We ran HSE06 on a Si vacancy near the interface of SiO2 on relaxed Si0.75Ge0.25(001) (7.9 Å into the Si0.75Ge0.25 from interface 1, at a site bonded to 1 Ge + 3 Si) (remark: one site in one model; the defect moves or rebonds away from this site; this method missed its lab check) and found that its (0/-1) charge transition level above the VBM of Si$_{0.75}$Ge$_{0.25}$ is 0.43 eV, its trap depth below the Si$_{0.75}$Ge$_{0.25}$ conduction band edge, 0/-1 transition is 0.58 eV, its (0/-1) charge transition level above the VBM of amorphous SiO$_2$ is 4.60 eV, its separation between the amorphous SiO$_2$ conduction-band edge and the 0/-1 trap level, E$_C$ − E$_t$ is 2.88 eV, its (-1/-2) charge transition level above the VBM of Si$_{0.75}$Ge$_{0.25}$ is 0.72 eV and its trap depth below the Si$_{0.75}$Ge$_{0.25}$ conduction band edge, -1/-2 transition is 0.29 eV.
We ran HISS on B on Si's site with added H near the interface of pseudomorphic Si0.75Ge0.25 on Si(001) (Si$_{0.75}$Ge$_{0.25}$ side of interface 1, d = 3.4 Å) (remark: one site in one model; one charge is only metastable; the passivant doesn't stay bonded at the defect; the same calculation in HSE06 missed its lab check) and found that its (0/-2) charge transition level above the VBM of Si$_{0.75}$Ge$_{0.25}$ is 1.31 eV.